First-principles data

HISS run on an O vacancy with added H near the interface of amorphous SiO2 on amorphous InGaZnO4 (model 2), 6.6 Å into the amorphous InGaZnO4 from interface 1 (remark: one site in one model; one charge is only metastable; the passivant doesn't stay bonded at the defect; includes a wider rearrangement of the stack; its depth differs with its charge; the same calculation in HSE06 missed its lab check) finished: thermodynamic transition level ε(+3/+2) relative to the valence band maximum of amorphous InGaZnO4 = 4.70 eV
HISS run on a Ga vacancy near the interface of amorphous Al2O3 on amorphous InGaZnO4, 0.4 Å into the amorphous InGaZnO4 from interface 1 (remark: one site in one model; a metastable level in HSE06; includes a wider rearrangement of the stack; the same calculation in HSE06 missed its lab check) finished: thermodynamic transition level ε(+2/+1) relative to the valence band maximum of amorphous InGaZnO4 = 1.02 eV, thermodynamic transition level ε(0/-1) relative to the valence band maximum of amorphous InGaZnO4 = 2.08 eV